DFT results

Within DFT (PBE), Bi4Ti3O12 [C2/m] (at 12 GPa) is found to have a mean electron effective mass of 0.60 electron masses.

Within DFT (PBEsol), BaPbHf2O6 [Pmm2] is found to have a mean electron effective mass of 0.95 electron masses.

Within DFT (LDA), tetragonal WSe3 [P4/ncc, tetragonal] is found to have a mean electron effective mass of 0.30 electron masses.

monoclinic La2CdSnO6 [P21/c, monoclinic] (+3.6% shear strain between [100] and [010]) was studied in DFT (PBEsol), where its mean electron effective mass equals 0.60 electron masses.

Within rev-vdW-DF2, orthorhombic WO2F2 [Pmc21, orthorhombic] (-1% biaxial strain in the (100) plane) (remark: doubtful) is found to have a mean electron effective mass of 0.68 electron masses.

tetragonal GeSi9 [I-4, tetragonal] (on the lattice of SnSi9) was studied in DFT (r2SCAN) (remark: doubtful), where its mean electron effective mass equals 0.27 electron masses.

monoclinic ZrS2 [P21/c, monoclinic] (+2.4% biaxial strain in the (001) plane, other dimensions held) was studied in DFT (PBEsol), where its mean electron effective mass equals 0.63 electron masses.

Within DFT (PBE), LaSiGeTaO8 [I-4m2] (remark: doubtful) is found to have a mean electron effective mass of 2.27 electron masses.